Simulation summary

A15 Ta3Sn, Bi replacing Ta (BiTa), 1 in 24 by HSE (remark: doubtful: it includes the strain energy of another functional's geometry) => substitution energy 1.62 eV
MgCu5 (P6/mmm), Zn substituting for Mg, 1 in 6 by HSE => substitution energy 0.77 eV
Pt3SSe2Te3 (Cm), neutral antisite Se on the Te sublattice (SeTe) (site 1 of 3), 27-atom cell by HSE => density of states within about 0.4 eV of the Fermi level 0.184 states/eV per atom
La2Ag2Al3 (C2/m), Zn replacing Al (ZnAl) (5-fold site), 1 in 12 by r²SCAN => lattice constant a 10.94 Å, lattice constant b 4.618 Å, lattice constant c 6.857 Å, mean distance from the doped site to its 5 nearest neighbours 2.716 Å, change in volume per atom -0.247 %
Bi2O2BrI (P4mm), sheet, 2 layers by r2SCAN+D3(BJ) => mean electron effective mass 0.24 electron masses
ordered Na2AlScTe1.5Se2.5 (Cm) by PET-OMat-S (machine-learned potential) => transverse speed of sound in a polycrystal 2.237 km/s, elastic Debye temperature 253.0 K
TiTaFeCo (F-43m), neutral vacancy on the Ta sublattice (VTa), 32-atom cell by r2SCAN+rVV10 (remark: doubtful) => density of states within about 0.4 eV of the Fermi level 0.555 states/eV per atom, spin polarisation near the Fermi level 51.06 %, net spin moment of the cell 11.66 μB, largest spin moment on one atom 1.418 μB
Bi2Sb4S4Te5 (Cm), sheet, 1 layer by r2SCAN+rVV10 => electron affinity 4.59 eV
ordered Hf0.6Zr0.2Ti0.2N (R3m), S replacing N (SN) (site 2 of 5), 1 in 20 by GGA-PBEsol => density of states within about 0.4 eV of the Fermi level 0.332 states/eV per atom
W3Co2Al3 (P-62m) by GGA-PBEsol => density of states within about 0.4 eV of the Fermi level 0.741 states/eV per atom
Nb3WMo6(010) (P2_1/m), 9.0 Å film by r²SCAN => work function 4.46 eV
L21 TiCu2Al, Nb replacing Cu (NbCu), 1 in 16 by rev-vdW-DF2 (remark: doubtful: it includes the strain energy of another functional's geometry) => substitution energy 1.19 eV
Cs3ClBr2 (P-3m1) by PET-MAD-S 1.6+D3(BJ) (machine-learned potential) (remark: without LO-TO splitting) => highest zone-center phonon frequency 129 cm⁻¹
β-AgGaO2(010), 14.2 Å film by PBEsol+D3(BJ) (remark: doubtful: it includes the strain energy of another functional's geometry) => surface energy 1.36 J/m²
LaPt2Zn2(100) (I4/mmm), 6.0 Å film by r2SCAN+SOC (remark: doubtful) => density of states within about 0.2 eV of the Fermi level 0.333 states/eV per atom
Fe3Pt4Ni2 (C2/m) by r²SCAN => volume 13.4 Å³ per atom
Ba2Pt3 (C2/c), neutral vacancy on the Pt sublattice (VPt) (site 2 of 2), 30-atom cell by r²SCAN => mean outward shift of the defect site's first shell of neighbours 0.039 Å, largest shift of a host atom 0.141 Å
Li2UN2(11-20) (P-3m1), 6.9 Å film by PBEsol+SOC => surface energy 1.33 J/m²
ordered CuI2Br0.5Cl0.5 (Pm) by GGA-PBEsol => formation energy -0.37 eV per atom
KHS (R3m), Rb substituting for K, 1 in 12 by MS0 => calculated widest gap near the Fermi level 4.236 eV, calculated gap between filled and empty levels 4.236 eV
CaCu3SiGe3O12 (R-3) by MACE-MPA-0 (machine-learned potential) => formation energy -1.69 eV per atom
α-Sr2VO4, Mo replacing vanadium (Mo_V), 1 in 5 by r²SCAN => lattice constant a 3.842 Å, lattice constant c 12.68 Å, mean distance from the doped site to its 6 nearest neighbours 1.939 Å, change in volume per atom 2.313 %
RuPt12Pd3 (P4/mmm), Au substituting for Pt (site 4 of 5), 1 in 24 by GGA-PBEsol => substitution energy 0.48 eV
B5PAs3Sb(11-20) (R3m), 3.4 Å film by MS-PBEl => ionization potential 5.52 eV